With DFT (PBEsol), we obtain for orthorhombic (oIII, Pca2_1) ZrO2 with 1.56% of its oxygen sites left vacant without charge compensation (zero external stress, Zr32O63 periodic cell, one domain, index 1 for the long axis and 3 for the polar axis, pointing along P relative to fluorite) (remark: not checked against measurements) a piezoelectric charge coefficient (d33) of -3.4 pm/V, a piezoelectric charge coefficient (d31) of -1.7 pm/V, a piezoelectric charge coefficient (d32) of -3.0 pm/V, a piezoelectric charge coefficient (d15) of -2.8 pm/V, a piezoelectric charge coefficient (d24) of 9.5 pm/V and a thin-film piezoelectric coefficient d33,f along c, substrate-clamped of -5.05 pm/V.

With HSE06 ΔSCF on r²SCAN+rVV10 geometries, we obtain for a surface O atom (bonded to H, and to Sn of the adsorbate; 3.2 Å above the adsorbate-free surface's top heavy atom) beside reacted SnF4 (split into F3HOSn (with OH from the slab, on O) and F (on Al)) on hydroxylated (0001) surface of α-Al2O3 with a bridging OH density of 15.3 nm⁻² (adsorbate coverage of 0.73 per nm²) (remark: its lab check passed, but had no case like this; other products may be lower; less sure, as electrons probably drifted into a level that the hole pulls down) an O 1s binding energy (referenced to the vacuum level of the adsorbate-free surface, calibrated to one measured line) of 536.42 eV and an O 1s chemical shift referenced to the substrate's own O 1s line of 2.26 eV.

With hybrid DFT (HSE06), we obtain for interstitial nitrogen (N_i) in monoclinic zirconia (P21/c) (ground-state configuration in each charge state) (remark: not checked against measurements) a lowest diagonal component of the elastic dipole tensor in its principal axes, for charge state -1 and a Fermi level at the valence band edge (positive if it swells the crystal) of 4.0 eV, a middle eigenvalue of the elastic dipole tensor, charge state -1, EF at the valence band maximum (positive for lattice expansion) of 5.8 eV and a P1 in the -1 charge state for EF = Ev (elastic dipole principal values ordered P1 ≥ P2 ≥ P3, positive for dilatation of the crystal) of 8.4 eV.

With PBE0-D3(BJ), we obtain for gaseous Ga(SiMe3)Cl2 an electric dipole moment of 4.71 D, a HOMO level of -7.70 eV, a theoretical ΔE_HOMO-LUMO of 6.03 eV, an E_ZPVE of 299.4 kJ/mol, a standard-state entropy at 298 K of 481 J/(mol K) and a harmonic frequency of the strongest IR band of 865 cm^-1.